First-principles data

According to r²SCAN, ordered AgAlSe0.5S1.5 (space group C2, #5) has a crystallographic density D_x of 4.20 g/cm³, an energy relative to competing phases of 3 meV/atom and an atomization energy per atom of 3.90 eV per atom.
At the r²SCAN level, CaO2 (space group I4/mmm, #139) shows a crystallographic density D_x of 3.33 g/cm³, an energy relative to competing phases of 80 meV/atom and an atomization energy per atom of 4.67 eV per atom. When it is measured, the density is 3.23 g/cm³.